Q: What does r²SCAN give for the neutral aluminum vacancy (site 1 of 2) in TiRu<sub>4</sub>Al<sub>3</sub> in #139 (32-atom supercell, referenced to the pure elements)?
A: The formation energy is 5.32 eV.